Task: estimate the r2SCAN meta-GGA result for Ba3MgAg2 [P4/mmm, tetragonal].
Answer: C_abs/V of a small sphere in water (400–700 nm) 24 μm²/μm³ and C_abs/V of a small sphere in water (700–1350 nm) 16 μm²/μm³

Q: What does r2SCAN meta-GGA give for Y4Ni3Si [Pmm2, orthorhombic]?
A: The C_abs/V of a small sphere in water (400–700 nm) is 21 μm²/μm³ and the C_abs/V of a small sphere in water (700–1350 nm) is 5.0 μm²/μm³.

Q: What does r2SCAN meta-GGA give for Sr2LaZn6 [P6/mmm, hexagonal]?
A: The C_abs/V of a small sphere in water (400–700 nm) is 43 μm²/μm³ and the C_abs/V of a small sphere in water (700–1350 nm) is 4.6 μm²/μm³.

Task: estimate the r2SCAN meta-GGA result for BaPdPtAl5 [Imm2].
Answer: C_abs/V of a small sphere in water (400–700 nm) 19 μm²/μm³ and C_abs/V of a small sphere in water (700–1350 nm) 5.0 μm²/μm³

Q: What does r2SCAN meta-GGA give for Ti2NbGa [P4/mmm, tetragonal]?
A: The C_abs/V of a small sphere in water (400–700 nm) is 12 μm²/μm³ and the C_abs/V of a small sphere in water (700–1350 nm) is 4.0 μm²/μm³.

Task: estimate the r2SCAN meta-GGA result for Mg3HfNi8 [R3m, rhombohedral].
Answer: C_abs/V of a small sphere in water (400–700 nm) 20 μm²/μm³ and C_abs/V of a small sphere in water (700–1350 nm) 4.3 μm²/μm³

Q: What does r2SCAN meta-GGA give for TiCo4Ga3 [I4/mmm, tetragonal]?
A: The C_abs/V of a small sphere in water (400–700 nm) is 10 μm²/μm³ and the C_abs/V of a small sphere in water (700–1350 nm) is 5.3 μm²/μm³.

Q: What does r2SCAN meta-GGA give for Pd3CuZn [Cmcm, orthorhombic]?
A: The C_abs/V of a small sphere in water (400–700 nm) is 20 μm²/μm³ and the C_abs/V of a small sphere in water (700–1350 nm) is 5.0 μm²/μm³.

Q: What does r²SCAN+rVV10 give for La3Y2ScTe6 [C2/m, monoclinic]?
A: The C_abs/V of a small sphere in water (400–700 nm) is 21 μm²/μm³ and the C_abs/V of a small sphere in water (700–1350 nm) is 21 μm²/μm³.

Task: estimate the r2SCAN meta-GGA result for La3NiGa [C2/m].
Answer: C_abs/V of a small sphere in water (400–700 nm) 14 μm²/μm³ and C_abs/V of a small sphere in water (700–1350 nm) 4.4 μm²/μm³

Task: estimate the r2SCAN meta-GGA result for Ta2MoB6 [P6/mmm, hexagonal].
Answer: C_abs/V of a small sphere in water (400–700 nm) 15 μm²/μm³ and C_abs/V of a small sphere in water (700–1350 nm) 2.4 μm²/μm³

Q: What does r2SCAN meta-GGA give for La6NiAl2 [P-62m]?
A: The C_abs/V of a small sphere in water (400–700 nm) is 17 μm²/μm³ and the C_abs/V of a small sphere in water (700–1350 nm) is 3.8 μm²/μm³.

Task: estimate the r2SCAN meta-GGA result for Ag4Zn3 [P6/mmm, hexagonal].
Answer: C_abs/V of a small sphere in water (400–700 nm) 15 μm²/μm³ and C_abs/V of a small sphere in water (700–1350 nm) 4.1 μm²/μm³

Q: What does r2SCAN meta-GGA give for Zr2IrPt3Si4 [P-4m2]?
A: The C_abs/V of a small sphere in water (400–700 nm) is 10 μm²/μm³ and the C_abs/V of a small sphere in water (700–1350 nm) is 3.2 μm²/μm³.

Q: What does r2SCAN meta-GGA give for CaLa3Cu4 [P4/mmm, tetragonal]?
A: The C_abs/V of a small sphere in water (400–700 nm) is 24 μm²/μm³ and the C_abs/V of a small sphere in water (700–1350 nm) is 7.7 μm²/μm³.

Task: estimate the r2SCAN meta-GGA result for Y4NiIn [F-43m].
Answer: C_abs/V of a small sphere in water (400–700 nm) 17 μm²/μm³ and C_abs/V of a small sphere in water (700–1350 nm) 5.7 μm²/μm³

Task: estimate the r2SCAN meta-GGA result for Ir2InB2 [Fddd, orthorhombic].
Answer: C_abs/V of a small sphere in water (400–700 nm) 9.2 μm²/μm³ and C_abs/V of a small sphere in water (700–1350 nm) 6.5 μm²/μm³

Q: What does r2SCAN meta-GGA give for YMgPdZn [F-43m, cubic]?
A: The C_abs/V of a small sphere in water (400–700 nm) is 31 μm²/μm³ and the C_abs/V of a small sphere in water (700–1350 nm) is 4.1 μm²/μm³.

Task: estimate the r2SCAN meta-GGA result for La2CCl [R-3m].
Answer: C_abs/V of a small sphere in water (400–700 nm) 11 μm²/μm³ and C_abs/V of a small sphere in water (700–1350 nm) 15 μm²/μm³

Q: What does r2SCAN meta-GGA give for InGaSn6 [P4/mmm, tetragonal]?
A: The C_abs/V of a small sphere in water (400–700 nm) is 3.9 μm²/μm³ and the C_abs/V of a small sphere in water (700–1350 nm) is 1.3 μm²/μm³.

Task: estimate the r2SCAN meta-GGA result for Sc3Au4Al7 [C2/m, monoclinic].
Answer: C_abs/V of a small sphere in water (400–700 nm) 15 μm²/μm³ and C_abs/V of a small sphere in water (700–1350 nm) 4.7 μm²/μm³

Task: estimate the r2SCAN meta-GGA result for ErTi2Ga4 [I4/mmm, tetragonal].
Answer: C_abs/V of a small sphere in water (400–700 nm) 14 μm²/μm³ and C_abs/V of a small sphere in water (700–1350 nm) 5.5 μm²/μm³

Task: estimate the r2SCAN meta-GGA result for SmOs4B4 [P42/n].
Answer: C_abs/V of a small sphere in water (400–700 nm) 8.7 μm²/μm³ and C_abs/V of a small sphere in water (700–1350 nm) 3.5 μm²/μm³

Q: What does r2SCAN meta-GGA give for Y3RhCu2 [P-3m1, trigonal]?
A: The C_abs/V of a small sphere in water (400–700 nm) is 25 μm²/μm³ and the C_abs/V of a small sphere in water (700–1350 nm) is 7.8 μm²/μm³.

Task: estimate the r2SCAN meta-GGA result for Mg6Ni16As7 [Fm-3m, cubic].
Answer: C_abs/V of a small sphere in water (400–700 nm) 19 μm²/μm³ and C_abs/V of a small sphere in water (700–1350 nm) 6.8 μm²/μm³

Task: estimate the r2SCAN meta-GGA result for RhZnAl4 [I41/amd, tetragonal].
Answer: C_abs/V of a small sphere in water (400–700 nm) 22 μm²/μm³ and C_abs/V of a small sphere in water (700–1350 nm) 2.4 μm²/μm³

Task: estimate the r2SCAN meta-GGA result for YIr3B [Pm-3m, cubic].
Answer: C_abs/V of a small sphere in water (400–700 nm) 9.6 μm²/μm³ and C_abs/V of a small sphere in water (700–1350 nm) 4.7 μm²/μm³

Q: What does r2SCAN meta-GGA give for TiCoPdAl [F-43m, cubic]?
A: The C_abs/V of a small sphere in water (400–700 nm) is 12 μm²/μm³ and the C_abs/V of a small sphere in water (700–1350 nm) is 4.8 μm²/μm³.

Task: estimate the r2SCAN meta-GGA result for Pd8AlGe2 [Immm, orthorhombic].
Answer: C_abs/V of a small sphere in water (400–700 nm) 17 μm²/μm³ and C_abs/V of a small sphere in water (700–1350 nm) 4.5 μm²/μm³

Q: What does r2SCAN meta-GGA give for BaNi2InSn [P4/nmm]?
A: The C_abs/V of a small sphere in water (400–700 nm) is 27 μm²/μm³ and the C_abs/V of a small sphere in water (700–1350 nm) is 6.5 μm²/μm³.

Q: What does r²SCAN+rVV10 give for BaMo3Te3 [P63/m]?
A: The C_abs/V of a small sphere in water (400–700 nm) is 7.0 μm²/μm³ and the C_abs/V of a small sphere in water (700–1350 nm) is 3.8 μm²/μm³.

Task: estimate the r2SCAN meta-GGA result for MgAg2Au [I-4m2, tetragonal].
Answer: C_abs/V of a small sphere in water (400–700 nm) 25 μm²/μm³ and C_abs/V of a small sphere in water (700–1350 nm) 0.96 μm²/μm³